r²SCAN with independent particles and r²SCAN's gap, where absorption reaches 1 per μm gives SnS [P213] (gap: own, wavelength: 589, thickness: 500) (remark: by direct transitions alone, 0.05 eV above the indirect gap) an optical absorption edge taken at α = 1 μm⁻¹ of 2.02 eV. r2SCAN gives rhombohedral TiCrRu2As2 [R3m] a ΔHf of -0.37 eV/atom. Boltzmann equation in PET-MAD, on a structure that the potential relaxed and DFT didn't predicts that hexagonal AgLa2PaO6 [P6_3/mmc] (temperature: 300) has a ratio of coherences' conductivity κC to total lattice thermal conductivity at room temperature (Boltzmann equation, machine-learned force field) of 5 %, a proportion of heat-carrying phonon scattering due to 4-phonon interactions at room temperature (Peierls-Boltzmann equation, machine-learning force field) of 7 % and a phonon mean free path at 50% cumulative lattice thermal conductivity at room temperature (BTE, machine-learning potential) of 47.8 nm. PBEsol gives rhombohedral Li3AlF6 [R-3] a calculated bandgap of 8.25 eV. HSE06, on the structure from r²SCAN, of the electrons alone, at long wavelengths predicts that orthorhombic ordered Ga0.5Al1.5O3 [Pna2_1] has a refractive index n (HSE06) of 1.779 and a birefringence at the HSE06 level of 0.010. r2SCAN gives rhombohedral CsScP2O7 [R3m] a magnetic moment per atom of 0.00 μB/atom. r²SCAN+rVV10 predicts that orthorhombic ScAlC [Cmcm] has a volume per atom of 14.1 A^3/atom. PBE, from the optical spectrum gives tetragonal Ca2MgTl3 [P4/mmm] (wavelength: 250, thickness: 10) a free-carrier plasma energy of 6.24 eV. r2SCAN gives LiCa2PdH6 [Fm-3m] a volume per atom of 10.0 A^3/atom. r2SCAN predicts that NbVB4 [P6/mmm] has a spin polarization P of the electric current (P < 0 for minority spin) of 0.0 %, a smallest principal plasma frequency of 6.41 eV, a largest principal plasma frequency of 6.58 eV, a ρλ product of 7.4 10⁻¹⁶ Ω m², a ρ × λ (best axis) of 7.2 10⁻¹⁶ Ω m² and a highest ρλ among the transport axes of 7.7 10⁻¹⁶ Ω m². r2SCAN gives tetragonal RbPtTl [P4/nmm] a ΔHf of -0.16 eV/atom. r2SCAN gives tetragonal Pt5PbGe [I4mm] a magnetic moment per atom of 0.00 μB/atom.